DFT-PBEsol run on hydroxylated α-Al2O3(0001), with 15.3 bridging OH per nm², band of the bend of OH bonded to two Al (the lower in wavenumber of 2 such; 2 modes per cell) at the reacting site before the step O-H* + SiH2Cl2 → O-SiH2Cl* + HCl, 1.4 nm² cell (remark: not checked against measurements; less sure, as it couples to atoms that were held) finished: infrared intensity (per cell, field normal to the surface) = 11 km/mol
DFT-PBEsol run on polar orthorhombic HfO2 with Ti substituting for 25% of the cations, σ = 0, Hf24Ti8O64 SQS (one configuration), monodomain, direction 1 = longest axis, direction 3 = +P defined from the fluorite structure (remark: not checked against measurements) finished: elastic constant C11 = 272 GPa, elastic constant C22 = 370 GPa, elastic constant C33 = 367 GPa, elastic constant C23 = 112 GPa, elastic constant C13 = 66 GPa, elastic constant C12 = 95 GPa